r²SCAN+SOC predicts that the (110) facet of Ir4 Ru1 Y5 [P4/mmm] (4.8 Å thick) (remark: doubtful) has a mean density of states in a window of roughly ±0.2 eV centred on EF of 0.503 states/eV per atom.

DFT (LDA) gives the (001) surface of V2MnPd8 [C2/m] (11.7 Å film) a mean density of states in a window of roughly ±0.2 eV centred on EF of 1.161 states/eV per atom, a spin polarisation near the Fermi level of 36.05 % and a maximum local spin moment of 3.989 Bohr magnetons.

DFT (LDA) predicts that the (010) facet of Mo1 O8 V1 W2 [Cmm2] (10.2 Å thick) has a mean density of states in a window of roughly ±0.2 eV centred on EF of 0.476 states/eV per atom, a spin polarisation near the Fermi level of 6.45 % and a maximum local spin moment of 1.090 Bohr magnetons.

r²SCAN+SOC gives the (11-20) facet of Al1 Ru4 Ta2 Ti1 [R-3m] (8.7 Å thick) a mean density of states in a window of roughly ±0.2 eV centred on EF of 0.545 states/eV per atom.

DFT (PBEsol) gives the (100) facet of Al4 Pu1 [Imma] (6.6 Å thick) (remark: not the ground state) a mean density of states in a window of roughly ±0.2 eV centred on EF of 1.690 states/eV per atom, a spin polarisation near the Fermi level of 68.29 % and a maximum local spin moment of 5.100 Bohr magnetons.

r²SCAN+SOC gives the (110) facet of Mo1 Nb1 V2 [P4/mmm] (4.3 Å thick) a mean density of states in a window of roughly ±0.2 eV centred on EF of 1.523 states/eV per atom.

DFT (r2SCAN) gives the (110) facet of Mo1 Ta1 W2 [F-43m] (6.7 Å thick) a mean density of states in a window of roughly ±0.2 eV centred on EF of 0.936 states/eV per atom.

vdW-DF3-opt1 predicts that the (0001) facet of Ni3Ti-type TiPt3 (11.2 Å thick) has a mean density of states in a window of roughly ±0.2 eV centred on EF of 0.588 states/eV per atom.

hybrid DFT (HSE06) gives the (10-11) surface of AlB2 [P6/mmm] (10.2 Å film) a mean density of states in a window of roughly ±0.2 eV centred on EF of 0.073 states/eV per atom.

DFT (r2SCAN) gives the (100) surface of BaAu2Ga2 [I4/mmm] (9.1 Å film) a mean density of states in a window of roughly ±0.2 eV centred on EF of 0.647 states/eV per atom.

hybrid DFT (HSE06) predicts that the (010) surface of Y6RhZn5 [Cmmm] (22.2 Å film) has a mean density of states in a window of roughly ±0.2 eV centred on EF of 0.594 states/eV per atom.

HSE03 gives the (110) surface of CoNi2Sn4 [C2/m] (7.6 Å film) a mean density of states in a window of roughly ±0.2 eV centred on EF of 0.555 states/eV per atom.